Calculated properties

[r²SCAN] TiZr5N6 in C2/m: magnetic moment = 0.00 μ_B/atom
[r²SCAN] YGa3S6 in R-3: shear modulus G = 34 GPa, tensile modulus = 88 GPa